DFT results

r2SCAN+rVV10 predicts that a shorted metal-ferroelectric-metal structure of Pca2_1 ZrO2(001) with Pt(110) as top and bottom electrodes (8 cation planes thick, fcc Pt strained to fit the film, abrupt single-domain model, polarization counted from cubic fluorite, polarized from bottom to top, with one O moved from the film's outermost layer into the electrode at the bottom interface, one per 80 Å², neutral cell, planes counted from the interface that the polarization points away from) (remark: not checked against measurements; the electrode is strained by up to 5.3%; an electrode reconstructed; the defect may be spread over several sites) has a band shift due to the defect at cation plane 7, relative to EF of -0.03 eV and a band shift due to the defect at cation plane 8, relative to EF of -0.02 eV.